Simulation summary

Task: estimate the DD-r²SCAN result for Rh at the Hf position in monoclinic HfO2 (lowest-energy configuration for each charge state) (remark: not checked against measurements).
Answer: (0/-) CTL above the VBM 2.21 eV, ∂(ε(0/-1) − E_VBM)/∂P 20 meV/GPa and linear pressure coefficient of E_CBM − ε(0/-1) -13 meV/GPa